First-principles data

According to GGA-PBE, trigonal PbZnSeTe [P3m1, #156] (remark: without LO-TO splitting) has an ω_max(Γ) of 187 cm-1.
At the MACE-MPA-0+D3(BJ) (machine-learned potential) level, cubic InF₃ [Pm-3m, #221] ((110) in-plane biaxial strain of -3%, no out-of-plane cell relaxation) shows an energy difference ΔE with respect to the unstrained lattice of 20.00 meV/atom and an average in-plane normal stress (+ tensile, − compressive) of -6.284 GPa.
According to GGA-PBE, cubic RbMgLaMoO₆ [F-43m, #216] has an E_form of -2.5 eV/atom.
At the GFN1-xTB (tight binding) level, brookite TiO₂ (+3% [010] uniaxial strain) shows a hole conductivity effective mass (directional harmonic mean) of 2.672 mₑ, an energy difference ΔE with respect to the unstrained lattice of 4.934 meV/atom and a uniaxial stress σ (positive in tension) of 5.497 GPa. Experiment gives unstrained TiO2 (anatase, I41/amd) a hole mass of 0.8 m_e (298 K).
According to EAM (force field), Fe5Co2Ni3 [P4/mmm] (+1.12% shear strain between [001] and [110]) has an energy difference ΔE with respect to the unstrained lattice of 0.435 meV/atom and a tangential stress of 1.094 GPa.
At the HSE06@PBE level, an isolated sheet of Sn₃Se₄S₂ (in-plane uniaxial ε = -1%, ⊥ shortest lattice translation) shows a calculated direct gap E_g,dir of 2.052 eV.
According to GGA-PBEsol, Ti2InC [P63/mmc] (+0.75% biaxial strain in the (11-20) plane) has a near-Fermi-level density of states (DOS, window half-width ≈ 0.2 eV) of 0.311 states/eV per atom, an energy difference ΔE with respect to the unstrained lattice of 1.484 meV/atom and an average in-plane normal stress (+ tensile, − compressive) of 2.284 GPa.
According to GGA-PBEsol, orthorhombic Fe₂Ni₂O [Cmmm, #65] (-0.75% [001] uniaxial strain) has a magnetic moment of 1.5 μB/atom.